Simulation summary

VO (R-3m), started as R-3m by RPA@r²SCAN -> ΔE_f -1.8 eV atom⁻¹ [expt.: VO (Fm-3m): formation enthalpy = -431 kJ/mol, or -2.23 eV/atom (298 K)]